DFT results

Crystal	Space group	Functional	Energy of mixing from InGeTe3 and GaGeTe3 in the P-31m structure [meV/atom]
InGaGe2Te6	P312	SCAN+rVV10	1.783